Computed values

According to DFT (r2SCAN), Ni₄TlPb₄Bi₈ (P2₁) has a shear modulus μ of 6 GPa and a modulus of elasticity of 17 GPa.

According to DFT (r2SCAN), Rh₅AgSn₂ (I4₁/amd) has a shear modulus μ of 71 GPa and a modulus of elasticity of 189 GPa.

At the DFT (r2SCAN) level, OsPtAg (R3̄m) shows a shear modulus μ of 72 GPa and a modulus of elasticity of 194 GPa.

At the DFT (r2SCAN) level, SmNi₄Si (Cmmm) shows a shear modulus μ of 72 GPa and a modulus of elasticity of 190 GPa.

According to DFT-PBEsol, CsBa₆Zr₇O₂₁ (R3̄) has a shear modulus μ of 91 GPa and a modulus of elasticity of 230 GPa.

At the DFT (r2SCAN) level, HfZrCu₂GeSi (I4mm) shows a shear modulus μ of 93 GPa and a modulus of elasticity of 232 GPa.

According to r²SCAN+U+rVV10, copper divanadate (C2) has a shear modulus μ of 31 GPa and a modulus of elasticity of 72 GPa.

According to r²SCAN+rVV10, CsKSn₂O₃ (R3̄m) has a shear modulus μ of 19 GPa and a modulus of elasticity of 49 GPa.

At the r²SCAN+rVV10 level, CsLa2AgTe4 (Cmcm) shows a shear modulus μ of 15 GPa and a modulus of elasticity of 40 GPa.

According to r²SCAN+U, monoclinic manganese(II) metavanadate has a shear modulus μ of 46 GPa and a modulus of elasticity of 117 GPa.

According to DFT (r2SCAN), Ca₂AgSi₂ (C2/m) has a shear modulus μ of 41 GPa and a modulus of elasticity of 100 GPa.

At the DFT (r2SCAN) level, ScPdSn (P6̄2c) shows a shear modulus μ of 55 GPa and a modulus of elasticity of 142 GPa.

According to r²SCAN+U, NiGeTeO6 (P312) has a shear modulus μ of 82 GPa and a modulus of elasticity of 211 GPa.

According to DFT (r2SCAN), Ho₅Sc₃Ir₂Al₂ (F4̄3m) has a shear modulus μ of 32 GPa and a modulus of elasticity of 86 GPa.

At the DFT-PBEsol level, Hf₂Ta₂C₃ (C2/m) shows a shear modulus μ of 155 GPa and a modulus of elasticity of 380 GPa.

At the r²SCAN+rVV10 level, Ra₃Pb₆Te₂Se₇ (P3̄1m) shows a shear modulus μ of 24 GPa and a modulus of elasticity of 61 GPa.

According to DFT (r2SCAN), Ti4P3 (I-43d) has a shear modulus μ of 83 GPa and a modulus of elasticity of 213 GPa.

At the DFT (r2SCAN) level, Nb2Ni3Si (P21/m) shows a shear modulus μ of 90 GPa and a modulus of elasticity of 238 GPa.

According to DFT (r2SCAN), Zn₂SnGe₂O₈ (C2/c) has a shear modulus μ of 62 GPa and a modulus of elasticity of 163 GPa.

At the r²SCAN+rVV10 level, M'-gadolinium orthotantalate shows a shear modulus μ of 77 GPa and a modulus of elasticity of 199 GPa.

According to DFT (r2SCAN), ditantalum pentoxide (P6/mmm) has a shear modulus μ of 46 GPa and a modulus of elasticity of 126 GPa. Experiment gives Ta2O5 (phase not stated) a shear modulus of 58 GPa (effective C44 of textured sputtered film, surface acoustic waves) and a Young's modulus of 116 GPa (film, ion-beam sputtered, 150 nm on fused silica, nanoindentation continuous stiffness).

According to DFT (r2SCAN), Cs₃P₇ (Cm) has a shear modulus μ of 4 GPa and a modulus of elasticity of 11 GPa.

At the DFT (r2SCAN) level, LuGaO₃ (R3̄) shows a shear modulus μ of 71 GPa and a modulus of elasticity of 189 GPa.

According to DFT (r2SCAN), Ca₂AuC₈ (R3̄m) has a shear modulus μ of 67 GPa and a modulus of elasticity of 165 GPa.